[DFT (r2SCAN)] Al2SnSe (space group I-42d, no. 122): conduction-band density of states effective mass = 0.57 m_e, hole DOS mass = 5.24 m_e, minimum energy separation to the next conduction band for states near the CBM = 0.00 eV, m*e along the lightest axis = 0.31 m_e, effective electron mass mn* in the direction of largest mass = 0.41 m_e, energy separation between the CBM and the opposite-spin conduction band edge = 0.00 eV
[r2SCAN+rVV10] KHg(NO3)Cl2 (space group P63/mmc): conduction-band density of states effective mass = 3.11 m_e, hole DOS mass = 29.48 m_e, minimum energy separation to the next conduction band for states near the CBM = 0.00 eV, m*e along the lightest axis = 1.45 m_e, effective electron mass mn* in the direction of largest mass = 8.58 m_e, energy separation between the CBM and the opposite-spin conduction band edge = 0.00 eV
[r2SCAN+rVV10] Sr3Al2O6 (space group I4/mmm, no. 139): conduction-band density of states effective mass = 0.75 m_e, hole DOS mass = 2.18 m_e, minimum energy separation to the next conduction band for states near the CBM = 1.64 eV, m*e along the lightest axis = 0.58 m_e, effective electron mass mn* in the direction of largest mass = 1.46 m_e, energy separation between the CBM and the opposite-spin conduction band edge = 0.00 eV
[r2SCAN+rVV10] alpha-LiAlO2: conduction-band density of states effective mass = 0.54 m_e, hole DOS mass = 7.58 m_e, minimum energy separation to the next conduction band for states near the CBM = 1.82 eV, m*e along the lightest axis = 0.47 m_e, effective electron mass mn* in the direction of largest mass = 0.73 m_e, energy separation between the CBM and the opposite-spin conduction band edge = 0.00 eV
[r2SCAN+rVV10] wurtzite-stannite Cu2CdSiS4: conduction-band density of states effective mass = 0.24 m_e, hole DOS mass = 1.34 m_e, minimum energy separation to the next conduction band for states near the CBM = 0.62 eV, m*e along the lightest axis = 0.21 m_e, effective electron mass mn* in the direction of largest mass = 0.31 m_e, energy separation between the CBM and the opposite-spin conduction band edge = 0.00 eV
[r2SCAN, without spin-orbit coupling, at 300 K] Ba3In2O5F2 (space group I4/mmm, no. 139): conduction-band density of states effective mass = 0.41 m_e, hole DOS mass = 2.52 m_e
[r2SCAN+rVV10, without spin-orbit coupling, at 300 K] TmP5 (space group P21/m, no. 11): conduction-band density of states effective mass = 0.70 m_e, hole DOS mass = 0.71 m_e
[r2SCAN+rVV10, without spin-orbit coupling, at 300 K] BiGa2S4 (space group P4/nnc): conduction-band density of states effective mass = 8.24 m_e, hole DOS mass = 4.04 m_e
[DFT (r2SCAN)] PbSeO3 (space group P21/m, no. 11): conduction-band density of states effective mass = 0.60 m_e, hole DOS mass = 3.30 m_e, minimum energy separation to the next conduction band for states near the CBM = 0.42 eV, m*e along the lightest axis = 0.43 m_e, effective electron mass mn* in the direction of largest mass = 1.18 m_e, energy separation between the CBM and the opposite-spin conduction band edge = 0.00 eV
[r2SCAN+rVV10] Ca2V3O8 (space group C2/m): conduction-band density of states effective mass = 1.44 m_e, hole DOS mass = 5.11 m_e, minimum energy separation to the next conduction band for states near the CBM = 0.52 eV, m*e along the lightest axis = 1.56 m_e, effective electron mass mn* in the direction of largest mass = 5.32 m_e, energy separation between the CBM and the opposite-spin conduction band edge = 0.64 eV
[DFT (r2SCAN)] CaSn4Te5 (space group I4/mmm, no. 139): conduction-band density of states effective mass = 0.73 m_e, hole DOS mass = 0.22 m_e, average hole effective mass (r2SCAN) = 0.07 m_e, minimum energy separation to the next conduction band for states near the CBM = 0.05 eV, m*e along the lightest axis = 0.14 m_e, effective electron mass mn* in the direction of largest mass = 1.14 m_e
[r2SCAN+rVV10] wurtzite CdTe (space group P63mc): conduction-band density of states effective mass = 0.10 m_e, hole DOS mass = 1.32 m_e, minimum energy separation to the next conduction band for states near the CBM = 0.70 eV, m*e along the lightest axis = 0.09 m_e, effective electron mass mn* in the direction of largest mass = 0.11 m_e, energy separation between the CBM and the opposite-spin conduction band edge = 0.00 eV [experiment: CdTe (zincblende, F-43m): electron mass = 0.1 m_e (300 K)]
[r2SCAN+rVV10] AlAsO4 (space group I-4, no. 82): conduction-band density of states effective mass = 0.54 m_e, hole DOS mass = 24.77 m_e, minimum energy separation to the next conduction band for states near the CBM = 3.78 eV, m*e along the lightest axis = 0.52 m_e, effective electron mass mn* in the direction of largest mass = 0.56 m_e, energy separation between the CBM and the opposite-spin conduction band edge = 0.00 eV
[DFT (r2SCAN)] AgMg2AlS4 (space group I-42m, no. 121): conduction-band density of states effective mass = 0.27 m_e, hole DOS mass = 5.61 m_e, minimum energy separation to the next conduction band for states near the CBM = 0.43 eV, m*e along the lightest axis = 0.27 m_e, effective electron mass mn* in the direction of largest mass = 0.28 m_e, energy separation between the CBM and the opposite-spin conduction band edge = 0.00 eV
[DFT (r2SCAN)] K2AsP2 (space group Fddd, no. 70): conduction-band density of states effective mass = 2.46 m_e, hole DOS mass = 3.61 m_e, average hole effective mass (r2SCAN) = 2.67 m_e, minimum energy separation to the next conduction band for states near the CBM = 0.00 eV, m*e along the lightest axis = 0.52 m_e, effective electron mass mn* in the direction of largest mass = 6.10 m_e